Simulation summary

| Formula | Space group | System | lab value | Functional | Result |
|---|---|---|---|---|---|
| Be2HgP2 | P-3m1 | - | - | optB88-vdW | V/N 16.1 Å³ per atom |
| SnO2 | Cc | - | SnO2 (tetragonal, P42/mnm): formation enthalpy = -580.7 kJ/mol (298 K) | r²SCAN | formation energy -1.42 eV per atom |
| beta-HgS | F-43m | - | HgS (cinnabar, P3121): longitudinal speed of sound = 2.4 km/s, transverse speed of sound = 1.27 km/s; HgS (phase not stated): Debye temperature = 152 K (calorimetric, extrapolated to 0 K) | PBEsol | Poisson's ratio νH in the Hill approximation 0.378; polycrystalline longitudinal elastic wave velocity vl 3.283 km/s; transverse wave speed cT in a polycrystalline solid 1.453 km/s; elastic Debye temperature θD 165.8 K |
| hexagonal diamond Si | - | biaxial ε∥ = +3%, (10-10) plane | unstrained Si (Fd-3m): transverse speed of sound = 5.84 km/s (approximate, anisotropic); unstrained Si (phase not stated): Debye temperature = 658 K (1 to 100 K, calorimetric) | PBEsol | transverse wave speed cT in a polycrystalline solid 5.091 km/s; elastic Debye temperature θD 606.9 K |